First-principles data

Crystal	System	Theory	Dipole change Δμ per cell along the outward surface normal (adsorbed-product state minus starting surface) [e Å]
Si(100)-(2×1), with one F on each dimer atom	etch step F2(g) → F (on a further Si and a further Si) + F (on the site's own Si), with the surface's Si-Si parted (the first reaction of F2 near the Si-Si back bond of (*Ge)(*Si)SiF2; once the site has reacted with 1 F2; Ge in place of one of the site's Si neighbours), 1.18 nm² cell	r²SCAN+rVV10	-0.12